Calculated properties

CO2 on Ni-terminated δ-Ni2Si(100), axes b < a < c by r²SCAN+rVV10//rev-vdW-DF2 (remark: the same calculation in rev-vdW-DF2 missed its lab check) -> adsorbate binding energy (negative = attractive) -0.65 eV, energy of formation from H2O(g), CH4(g) and H2(g) 1.67 eV
SiBr4 adsorbed on TiN(111), with a full layer of NH in the places of the next N, coverage 1.08 per nm², intact by r²SCAN+rVV10 (remark: not checked against measurements; an idealized termination) -> electronic adsorption energy ΔE_ads, exothermic negative -0.49 eV
SiH3 on OH/H-terminated Si(100)-(2×1), one of each per dimer, with the OH groups all on one side of the dimer row, molecularly adsorbed at 0.85 per nm² by ωB97M-V//r²SCAN+rVV10 (remark: not checked against measurements; at best metastable, as a reacted form is lower in r2SCAN+rVV10; a bond of the surface opens) -> electronic adsorption energy ΔE_ads, exothermic negative -0.87 eV
Hf(OtBu)4 adsorbed on bare Ru(0001), coverage 0.63 per nm², intact by r²SCAN+rVV10 (remark: this method missed its lab check) -> electronic adsorption energy ΔE_ads, exothermic negative -2.96 eV
CH2NH(ads) on Si-terminated TiSi2(111), C54 phase by r²SCAN+rVV10//rev-vdW-DF2 (remark: the same calculation in rev-vdW-DF2 missed its lab check) -> adsorbate binding energy (negative = attractive) -1.94 eV, energy of formation from CH4(g), NH3(g) and H2(g) 0.74 eV
AlCl3 adsorbate on a dried a-SiO2 slab with strained, exposed Si and 1.4 free OH groups/nm², molecularly adsorbed at 0.69 per nm² by CCSD(T)-corrected RPA+rSE//r²SCAN+rVV10 (remark: not checked against measurements; one small patch, and a learned potential made the glass; counts from the monomer, though the vapour can be largely dimers; the surface is metastable, as it has a lower form; at best metastable, as a reacted form is lower in r2SCAN+rVV10) -> electronic adsorption energy ΔE_ads, exothermic negative -1.52 eV
SiF4 adsorbed on Mo(110) precovered with 14.3 Si per nm², 1.12 nm² cell by optB88-vdW//rev-vdW-DF2 (remark: the same calculation in rev-vdW-DF2 missed its lab check on clean surfaces) -> adsorbate binding energy (negative = attractive) -0.29 eV, change in adsorption energy relative to the clean surface (positive = weaker binding) 0.00 eV
RhAl(110) slab with Al/Rh termination carrying adsorbed Al(acac)(CH3)2, acac: acetylacetonate by rev-vdW-DF2 (remark: this method missed its lab check) -> adsorbate binding energy (negative = attractive) -1.53 eV, E_f (vs. Al(s), CH4(g), H2O(g), H2(g)) 3.14 eV